Computed values

1. product complex of the gas-phase ligand exchange Ru(Me-amd)2(CO)2 + BH3 → RuH(Me-amd)(CO)2 + BH2N(C(CH3)(NCH3))(CH3), singlet; Me-amd: N,N'-dimethylacetamidinate: ωB97X-D3(BJ) N-B Mayer bond order (additional bond between the two reactants) 0.90, total Hirshfeld charge on the first reactant's atoms 0.23 e